First-principles data

We ran r²SCAN on the neutral Zr self-interstitial in ScZr4 [#12] (supercell size: 30 atoms) and found that its maximum change in position of a host atom is 2.140 Å. We ran r²SCAN on the neutral Cu vacancy in Ru3CuAl4 [#47] (supercell size: 32 atoms) and found that its maximum change in position of a host atom is 0.105 Å. We ran GGA-PBEsol on the neutral C interstitial in SrLaAg2Ge2 [#164] (supercell size: 24 atoms) and found that its maximum change in position of a host atom is 0.380 Å. We ran r2SCAN+D3(BJ) on the neutral S self-interstitial in PtTiNb2S8 [#156] (supercell size: 36 atoms) and found that its maximum change in position of a host atom is 0.530 Å.